Calculated properties

[DD-r²SCANH with spin-orbit coupling] CuBC4N4 (#215): bandgap difference (lowest direct − fundamental, DD-r2SCANH) = 0.14 eV
[DD-r²SCANH with spin-orbit coupling] Y2CaTe4 (#10): bandgap difference (lowest direct − fundamental, DD-r2SCANH) = 0.00 eV
[DD-r²SCANH with spin-orbit coupling] GaInZnO4 (#160): bandgap difference (lowest direct − fundamental, DD-r2SCANH) = 0.00 eV
[DD-r²SCANH with spin-orbit coupling] WBaO4-II: bandgap difference (lowest direct − fundamental, DD-r2SCANH) = 0.09 eV
[DD-r²SCANH with spin-orbit coupling] MoCu2O4 (#2): bandgap difference (lowest direct − fundamental, DD-r2SCANH) = 0.04 eV
[DD-r²SCANH with spin-orbit coupling] Sr3Ga3N5 (P-1): bandgap difference (lowest direct − fundamental, DD-r2SCANH) = 0.00 eV
[DD-r²SCANH] SrNdCuS3 (Pnma) (remark: 4f levels left out): bandgap difference (lowest direct − fundamental, DD-r2SCANH) = 0.00 eV
[DD-r²SCANH with spin-orbit coupling] MgNa2GeO4 (#7): bandgap difference (lowest direct − fundamental, DD-r2SCANH) = 0.10 eV
[DD-r²SCANH with spin-orbit coupling] PdSO4 (#15): bandgap difference (lowest direct − fundamental, DD-r2SCANH) = 0.01 eV
[DD-r²SCANH with spin-orbit coupling] In3AsO7 (C2221): bandgap difference (lowest direct − fundamental, DD-r2SCANH) = 0.25 eV
[DD-r²SCANH with spin-orbit coupling] InCdPSe (#160): bandgap difference (lowest direct − fundamental, DD-r2SCANH) = 0.00 eV
[DD-r²SCANH with spin-orbit coupling] V3YO9 (#20): bandgap difference (lowest direct − fundamental, DD-r2SCANH) = 0.14 eV